Q: What does r2SCAN meta-GGA give for an In atom (bonded to 6 O at 2.09 to 2.40 Å) in a-InGaZnO4 (cooling rate 3 K/ps) (undefected host, quenched structure no. 3) (remark: such values missed their lab check, which had only other elements; a learned potential made the glass)?
A: The quadrupole coupling C_Q of ¹¹⁵In is 198 MHz and the field-gradient asymmetry η is 0.73.